Simulation summary

DFT-HSE06 predicts that WCrN (space group P4/nmm) has an average DOS within approximately ±0.2 eV of the Fermi level of 0.322 states/eV per atom, a G_VRH of 177.1 GPa, a Hill Young's modulus EH of 456.9 GPa, an elastic constant C11 of 659.5 GPa, an elastic constant C12 of 345.9 GPa and an elastic constant C13 of 169.1 GPa. DFT-PBEsol gives ScRuNiGa (space group F-43m) (on the lattice of ScRuNiAl) an average DOS within approximately ±0.2 eV of the Fermi level of 0.273 states/eV per atom, an average band velocity magnitude at EF of 3.818 10⁵ m/s and a largest on-site spin moment of 0.000 Bohr magnetons. DFT-r2SCAN gives Hf2Al (space group P-62m) an average DOS within approximately ±0.2 eV of the Fermi level of 0.517 states/eV per atom. mBEEF predicts that NaCuGa2O4 (space group P-6m2) has an average DOS within approximately ±0.2 eV of the Fermi level of 0.159 states/eV per atom. DFT-r2SCAN gives Ti3Mo3Ge2Si (space group P-62m) (-2% uniaxial strain along [0001]) an average DOS within approximately ±0.2 eV of the Fermi level of 0.705 states/eV per atom, an E(ε) − E(0) of 4.260 meV per atom and a uniaxial normal stress (compression negative) of -4.585 GPa. AM05 gives AuInSn (space group P63mc) an average DOS within approximately ±0.2 eV of the Fermi level of 0.436 states/eV per atom. DFT-PBEsol gives PtCo2Si2 (space group P4/mbm) an average DOS within approximately ±0.2 eV of the Fermi level of 0.589 states/eV per atom, a G_VRH of 88.44 GPa, a Hill Young's modulus EH of 236.8 GPa, an elastic constant C11 of 377.0 GPa, an elastic constant C12 of 209.0 GPa and an elastic constant C13 of 152.4 GPa. r²SCAN-L predicts that TiPtAl (space group P63/mmc) has an average DOS within approximately ±0.2 eV of the Fermi level of 0.670 states/eV per atom.